bare Cu(111), reaction [C5H4N]* + HfCp(NMe2)3 → NMe2* + [C5H4N]Hf(C5H5)(NMe2)2* (HfCp(NMe2)3 = (cyclopentadienyl)tris(dimethylamido)hafnium) at a full inhibitor layer of pyridine (bound by pyridine → C5H4N* + ½ H2; 4.7 per nm²), 1.48 nm² cell, gas at 10 Pa; transition-state theory on optB88-vdW//r²SCAN+rVV10 (remark: not checked against measurements; from a constrained structure, not a true saddle; with estimated vibrations); log10(k/s⁻¹) from the adsorbed state at 250 °C: -38.3